Simulation summary

With PBEsol, we obtain for Ir at the Σ5 symmetric tilt grain boundary with [001] tilt axis and (310) GB plane in bcc Mo (one solute atom per 0.78 nm²) (remark: only its sign in r2SCAN was checked against measurements) a change in Griffith work of interfacial separation per solute atom (Rice-Wang, negative if embrittling), solute kept at the site where cleavage finds it of -0.24 eV.
With r²SCAN+rVV10, we obtain for an orthorhombic (Pca2_1) HfO2(111) ferroelectric capacitor with Re(0001) electrodes at zero bias (6 cation planes thick, hcp Re strained to fit the film, abrupt single-domain model, polarization counted from cubic fluorite) (remark: this method missed its lab check; includes any change in the interface's bonding) a change in electron barrier height on polarisation reversal (pointing away from the electrode minus towards it) of -0.19 eV and a λ_eff of -0.025 Å.
Calculations on an Al atom (bonded to 3 Cl, and to 3 W of the surface) of intact adsorbed AlCl3 on bare W(110) (coverage 0.88 per nm²) with r²SCAN on r²SCAN+rVV10 geometries (remark: at best metastable, as a reacted form is lower) yield an initial-state Bader charge of Al (no core hole) of 1.99 e, a Bader atomic charge q(Al) in the core-hole final state, hole charge counted of 1.40 e and a Bader electrons gained by the adsorbate upon core-hole creation (overestimates the charge transfer) of 1.31.
With r²SCAN+rVV10, we obtain for the etch step (*Ge)2(*GeH)Ge• + Br2(g) → (*Ge)2(*GeH)GeBr + Br(g) (the dangling bond taking Br from Br2) on hydrogen-passivated Ge(100)-2×1 surface with one hydrogen atom on each dimer atom (1.28 nm² cell) (remark: this method missed its lab check on barriers; no saddle was found; semilocal DFT tends to lower or remove radicals' barriers) an Ea from the start of the path of 0.00 eV.
With HSE06 (relaxed in HSE06), we obtain for H interstitial in amorphous In-Sn-O (In:Sn = 9:1) (Fermi level at the conduction band minimum, against ½H2) (remark: a learned potential made the glass; not checked against measurements) a sample-to-sample standard deviation of E_form at the most favourable site, charge state +1 of 0.19 eV and a between-sample standard deviation of the formation energy at the energetically most favorable site for charge -1, with the -1 state restricted to the hydride of 0.18 eV.
Calculations on a manganese atom occupying a cadmium lattice site in greenockite (CdS) (with the pure elements as reservoirs) with rev-vdW-DF2 with HSE06 band edges (remark: not checked against measurements) yield a formation energy with the Fermi level at midgap of -0.02 eV and a defect charge state q (EF at midgap) of 0.00 e.
With HSE06, we obtain for a titanium atom occupying an indium lattice site complexed with interstitial oxygen in bixbyite In2O3 [Ia-3, cubic] (charge +2, spin 1/2, on the In site with 6 O at a mean 2.19 Å, about C1 symmetry, nucleus: O with 1 O at 1.31 Å, 1 Ti at 2.13 Å and 1 In at 2.27 Å, part of the defect and with the most spin) a ¹⁷O principal hyperfine coupling constant (smallest in magnitude) of 44.1 MHz, a ¹⁷O principal hyperfine coupling constant (middle by magnitude) of 50.0 MHz, a principal component of A(¹⁷O) with the largest absolute value of -235 MHz and a core-polarization contribution to the ¹⁷O isotropic hyperfine coupling constant of 79.3 MHz.
Calculations on an O atom (bonded to 1 In, 2 Ga and 1 Zn at 1.86 to 2.17 Å) in amorphous In-Ga-Zn oxide (In:Ga:Zn = 1:1:4) (defect-free, quenched sample 6) with r2SCAN (remark: such values missed their lab check; a learned potential made the glass) yield a ¹⁷O C_Q of -2.30 MHz and an electric-field-gradient (EFG) asymmetry η of 0.48.